When P substituting for Si at the coincidence interface of Si-terminated NiSi2(111) with Si-terminated 3C-SiC(111) (one solute atom per 1.13 nm², matched at 9:13 surface cells, rotated by 13.9°, SiC strained by 2.9% and 2.9%) is calculated with DFT (r2SCAN) (remark: not checked against measurements; an idealized interface, with no sites tried inside the SiC), the impurity segregation energy at the most favourable site with respect to a substitutional lattice site in bulk NiSi₂ (negative = exothermic) is -0.80 eV.

When P substituting for Ni at the coincidence interface of Si-terminated NiSi2(111) with O-terminated α-quartz SiO2(0001) (one solute atom per 0.88 nm², matched at 7:4 surface cells, rotated by 19.1°, SiO2 strained by 2.4% and 2.4%) is calculated with DFT (r2SCAN) (remark: not checked against measurements; an idealized interface, with no sites tried inside the SiO2; the partner has distorted; may depend strongly on the coverage; the solute relaxes over 1 Å off that site), the impurity segregation energy at the most favourable site with respect to a substitutional lattice site in bulk NiSi₂ (negative = exothermic) is -2.57 eV.

We ran DFT-PBEsol on Ni-site P at the NiSi₂(111)–TiN(111) coincidence interface with Si and Ti terminations, respectively (one solute atom per 0.88 nm², matched at 7:12 surface cells, rotated by 10.9°, TiN strained by -2.8% and -2.8%) (remark: not checked against measurements; an idealized interface, with no sites tried inside the TiN) and found that its impurity segregation energy at the most favourable site with respect to a substitutional lattice site in bulk NiSi₂ (negative = exothermic) is -1.61 eV.